Simulation summary

Au deposited at 300 K and 0.01 ML/s on Pd(100) under +2% strain by GGA-PBE => diffusion barrier on the terrace 0.633 eV, activation barrier for downward interlayer transport 0.529 eV